distorted form of the adsorbate-free c-TaN(100) surface, surface Ta atom (bonded to 5 N, and to F of the adsorbate; 0.7 Å below the adsorbate-free surface's top heavy atom; one of 3 alike) beside intact adsorbed SiF4, coverage 0.65 per nm² by r2SCAN ΔSCF on r2SCAN+rVV10 geometries (remark: its lab check passed, but had no case like this; the thin slab distorts; the surface is metastable, as it has a lower form; partly dissociated, with a bond stretched by over 18%; the slab is probably too thin, so it may be 0.4 eV off) -> Ta 4f7/2 chemical shift referenced to the substrate's own Ta 4f7/2 line 0.04 eV, initial-state Ta 4f7/2 chemical shift referenced to the substrate signal -0.13 eV, Ta 4f7/2 final-state shift vs. the substrate line 0.17 eV